* ordered W0.4Mo0.6 in C2/m, #12, (100)-oriented surface, 3.5-Å-thick slab: DFT (PBEsol) work function 4.3 eV
* Ni2P in P-62m, #189, (10-10)-oriented surface, 15.1-Å-thick slab: DFT (PBEsol) density of states within about 0.2 eV of the Fermi level 0.576 states/eV per atom
* Ag2AuSn in P3m1, #156, point defect Cd_{Ag} (next to 9 Ag and 3 Sn), Cd doping level: 12.5%: DFT-LDA (remark: doubtful) density of states within about 0.4 eV of the Fermi level 0.332 states/eV per atom
* CaMg2Sb2 in P-3m1, #164, (10-11)-oriented surface, 14.2-Å-thick slab: SevenNet-0 (machine-learned potential) surface energy 0.5 J/m2